Crystal & System & Functional & Remark & Workfunction [eV] \\
\hline
SnW2S3Se3 & sheet & HSE & doubtful: this k-mesh is coarse for a metal & 5.83 \\